Computed values

1. (101̄0)-oriented hexagonal CdPbSSe surface (P6₃mc), d_slab = 10.7 Å: DFT (LDA) ionisation energy 5.57 eV
2. (1 1 0)-oriented tetragonal F₄Pd surface (I4₁md), d_slab = 9.3 Å: hybrid DFT (HSE06) ionisation energy 10.27 eV
3. (112̄0)-oriented rhombohedral PbS₃Sn₄Te₂ surface (R3m), d_slab = 6.5 Å: PW91 CBM depth below vacuum 3.80 eV
4. (1 0 0)-oriented tetragonal Cd₂Se₃Zn surface (I4̄m2), d_slab = 6.4 Å: DFT-PBE CBM depth below vacuum 4.12 eV
5. cubic Al₉Co₇ (Pm3̄m): DFT (LDA) DOS near EF (about ±0.4 eV) 0.556 states/eV per atom, spin polarisation in the vicinity of the Fermi level 9.43 %, highest spin moment of any atom 0.303 μ_B
6. argutite (GeO₂), neutral Liᵢ center, 24-site supercell, μ_O at the O-rich limit: DFT-PBE (remark: doubtful: it includes the strain energy of another functional's geometry) E_f 0.45 eV
7. (112̄0)-oriented rhombohedral C₂HfZr surface (R3̄m), d_slab = 6.6 Å: DFT (LDA) work function Φ 3.21 eV
8. (112̄0)-oriented hexagonal LiNa₃S₄ surface (P6̄m2), d_slab = 10.8 Å: vdW-DF CBM depth below vacuum 2.86 eV
9. (1 0 0)-oriented monoclinic Al₂N₅Sc₃ surface (C2/m), d_slab = 8.8 Å: DFT-PBE (remark: doubtful: it includes the strain energy of another functional's geometry) surface energy γ 3.27 J m-2
10. orthorhombic Cd₂MgTe₃ (Imm2): DFT-PBEsol V/N 33.9 Å3/atom
11. monoclinic Al₂GaIn₂P₅ (Cm), neutral In_Al center (site 1 of 2), relative to the pure elements, supercell of 30 atoms: PET-OMat-S+D3(BJ) (machine-learned potential) E_f 0.80 eV
12. monoclinic Ge₃Sn (Cc): DFT (r2SCAN) V/N 23.6 Å3/atom
13. Sb2SSeI2 (Pmc21), sheet, 1 layer: MACE-MPA-0+D3(BJ) (machine-learned potential) energy of cleavage 0.49 J m-2
14. (0 1 0)-oriented orthorhombic CuPtSn₂ surface (Pnnm), d_slab = 7.0 Å: DFT-PBEsol DOS near EF (about ±0.2 eV) 0.517 states/eV per atom
15. Hf3ZrS8 (P-3m1), neutral S vacancy (site 3 of 4), 36-atom cell, from the pure elements: rVV10 E_f 4.09 eV
16. (112̄0)-oriented rhombohedral Al₂As₅Ga₂In surface (R3m), d_slab = 8.1 Å: DFT (LDA) CBM depth below vacuum 4.15 eV